Calculations on the intermetallic PtNi4Cu4 (100) surface (I4/mmm) (15.2 Å film) with MACE-MPA-0 (machine-learned potential) yield a surface energy σ of 1.98 J/m2. With HSEsol, we obtain for HgHI (P1) a calculated Eg (direct) of 2.332 eV.